DFT results

## WF6 on fluorinated α-Al2O3(1-102) with 8.2 nm⁻² terminal F and 8.2 nm⁻² bridging F, not dissociated, surface concentration 0.82E14 cm-2
r2SCAN+rVV10 results
remark: the surface is metastable, as it has a lower form; a bond of the surface opens
shortest bond from adsorbate F to surface Al: 1.82 Å
largest change in W-F bond length on adsorption: 0.160 Å